Computed values

Q: What does PBEsol give for the (11-20) face of MgNi2In4 in R-3m (10.7 Å thick)?
A: The work function Φ is 4.2 eV.

Task: estimate the PBEsol result for the point defect W(Mo) in Ti2MoPd in P4/mmm (1 out of 8).
Answer: energy of substitution 0.3 eV

Task: estimate the HSE06 result for the (110) surface of SrCd2 in Imma (4.3 Å film) (remark: doubtful).
Answer: near-Fermi-level density of states (DOS, window half-width ≈ 0.2 eV) 0.421 states/eV per atom

Q: What does PBEsol give for Hf3Zr3CoIn2 in P-62m?
A: The E_f is -0.3 eV atom⁻¹.